Simulation summary

We ran r²SCAN on heavily phosphorus-doped Si3Ge (P-4m2, doping concentration 1.9 × 10²⁰ cm⁻³, 0.521% of the Si sublattice) (ordered alloy, periodic charge-neutral dopants, site bordering 4 Si, lattice of the undoped alloy from r2SCAN, site point group -42m, no spin-orbit coupling) (remark: the same calculation in HSE06 missed its lab check; another form is close in energy, and other methods may prefer it) and found that its free-carrier optical mass for light polarised along c (rigid-band host, equal electron concentration) is 0.311 m0 and its optical effective mass normal to c of the undoped host at the same electron density in the rigid-band approximation is 0.581 m0.

When InAlP2 (P-4m2) with 6.25% of the P sites occupied by C (1.4×10²¹ cm⁻³) (ordered alloy, periodic dopants in charge state q = 0, undoped lattice parameters from r2SCAN, w/o SOC) is calculated with TASK on r²SCAN geometries (remark: the same calculation in HSE06 missed its lab check), the m_opt,c of the pristine host under rigid-band hole doping to the same carrier concentration is 0.706 m0 and the rigid-band in-plane (⊥ c) optical effective mass of the undoped host at the same hole density is 0.662 m0.

When InAlP2 (space group P-4m2) in which Be replaces 6.25% of the Al atoms (6.8×10²⁰ cm⁻³) (ordered alloy, periodic dopants in charge state q = 0, undoped lattice parameters from r2SCAN, w/o SOC) is calculated with LAK on r²SCAN geometries (remark: the same calculation in HSE06 missed its lab check), the m_opt,c of the pristine host under rigid-band hole doping to the same carrier concentration is 0.775 m0 and the rigid-band in-plane (⊥ c) optical effective mass of the undoped host at the same hole density is 0.668 m0.

We ran r²SCAN on I-substituted SnO2 (P42/mnm, O-site dopant fraction x = 2.08%, N_I = 1.1×10²¹ cm⁻³) (periodic neutral doping, host r2SCAN lattice, single mirror plane at the site, without spin-orbit coupling) (remark: the same calculation in HSE06 missed its lab check; another form is close in energy, and other methods may prefer it) and found that its free-carrier optical mass for light polarised along c (rigid-band host, equal electron concentration) is 0.356 m0 and its optical effective mass normal to c of the undoped host at the same electron density in the rigid-band approximation is 0.435 m0.

We ran r²SCAN on r²SCAN+rVV10 geometries on 2H-WSe2:Cl (P63/mmc, 6.25% Se-site substitution, [Cl] = 2.0×10²¹ cm⁻³) (periodically doped bulk layered solid, neutral dopants, cell held at the pristine r2SCAN+rVV10 size and shape, no spin-orbit interaction) (remark: the same calculation in HSE06 missed its lab check) and found that its free-carrier optical mass for light polarised along c (rigid-band host, equal electron concentration) is 0.604 m0 and its optical effective mass normal to c of the undoped host at the same electron density in the rigid-band approximation is 0.652 m0.

We ran TASK on r²SCAN geometries on anatase TiO2 (I41/amd) with H on 0.781% of the O sites (4.6×10²⁰ cm⁻³) (periodic array of neutral dopants, at the undoped r2SCAN lattice, no spin-orbit coupling) (remark: the same calculation in HSE06 missed its lab check) and found that its free-carrier optical mass for light polarised along c (rigid-band host, equal electron concentration) is 5.26 m0 and its optical effective mass normal to c of the undoped host at the same electron density in the rigid-band approximation is 0.570 m0.

We ran LAK on r²SCAN geometries on α-Ga2O3 (R-3c) with Ta/(Ta+Ga) = 6.25% (2.6×10²¹ cm⁻³) (periodic dopants in the neutral charge state, lattice vectors of the r2SCAN-relaxed undoped host, spin-orbit effects omitted) (remark: the same calculation in HSE06 missed its lab check; dopant states pin the Fermi level, so the carrier count is an estimate) and found that its free-carrier optical mass for light polarised along c (rigid-band host, equal electron concentration) is 0.373 m0 and its optical effective mass normal to c of the undoped host at the same electron density in the rigid-band approximation is 0.357 m0.

We ran r²SCAN on Zn2SnO4 (P4122) doped with Sb on 6.25% of the Sn sites (7.7×10²⁰ cm⁻³) (periodic dopants in the neutral charge state, lattice vectors of the r2SCAN-relaxed undoped host, spin-orbit effects omitted) (remark: the same calculation in HSE06 missed its lab check) and found that its free-carrier optical mass for light polarised along c (rigid-band host, equal electron concentration) is 0.403 m0 and its optical effective mass normal to c of the undoped host at the same electron density in the rigid-band approximation is 0.397 m0.